Compound & Symmetry & Theory & Maximum polar LO phonon wavenumber [cm-1] \\
\hline
AgC2N2Na & C2/c & r²SCAN & 2215 \\